DFT results

missing O atom with 2 F atoms added, near the boundary of monoclinic HfO<sub>2</sub>(001) on amorphous SiO<sub>2</sub>, 0.7 Å inside the m-HfO<sub>2</sub> layer, measured from interface 1 by HSE06 (remark: one site in one model; includes a wider rearrangement of the stack; not checked against measurements) → binding energy (positive if bound) relative to 2 separate atoms of interstitial F 3.4 Å into the monoclinic HfO2 (Fermi level at the VBM of monoclinic HfO2) 7.33 eV